Simulation summary

According to DFT (r2SCAN), Se on O's site in MgAl2O4 spinel in Fd-3m (remark: this charge state isn't settled) has a Se–O nearest-neighbour bond length for charge +3 of 1.85 Å, a Se off-site displacement, q = +3 of 0.96 Å, a Se–Mg nearest-neighbour bond length for charge +2 of 2.45 Å and a Se off-site displacement, q = +2 of 0.69 Å.